formula	space group	method	remark	ions' part of the Pockels coefficient (r13) [pm/V]	ions' part of the Pockels coefficient (r33) [pm/V]	ions' part of the Pockels coefficient (r51) [pm/V]
BaSrCu2Se2F2	P4mm	r2SCAN	signs depend on the cell's orientation	1.16	-1.12	-0.52